Relaxed structures from a DFT study of the gas-phase abstraction Rh(EtCp)(chd) + OH → Rh(cyclo[C(CHCH3)CHCHCHCH])(chd) + H2O; chd: 1,3-cyclohexadiene

They can include metastable forms and fragments. Learned potentials proposed many of the starting structures.

The reactants' complex (13 C, 18 H, 1 O and 1 Rh atoms, doublet), relaxed in ωB97X-D3(BJ):
33
pbc="F F F"
Rh 0.064 0.511 0.028
C 1.27 1.63 3.56
H 1.844 2.387 4.116
H 0.422 2.134 3.069
H 0.855 0.923 4.295
C 2.157 0.915 2.542
H 2.656 1.65 1.888
H 2.967 0.381 3.07
C 1.422 -0.073 1.672
C 0.148 -0.677 1.949
H -0.491 -0.46 2.804
C -0.169 -1.547 0.874
H -1.082 -2.132 0.781
C 0.925 -1.528 -0.051
H 0.986 -2.088 -0.983
C 1.927 -0.658 0.463
H 2.885 -0.431 -0.004
C -0.05 -0.149 -3.043
H 0.789 0.084 -3.706
C -0.452 0.874 -2.053
H -0.045 1.881 -2.167
C -1.627 0.697 -1.313
H -2.112 1.587 -0.9
C -2.527 -0.486 -1.595
H -3.074 -0.787 -0.688
H -3.293 -0.122 -2.306
C -1.813 -1.698 -2.213
H -1.384 -2.33 -1.416
H -2.546 -2.339 -2.729
C -0.699 -1.316 -3.154
H -0.385 -2.049 -3.906
O -0.022 2.451 0.169
H 0.455 2.764 0.946
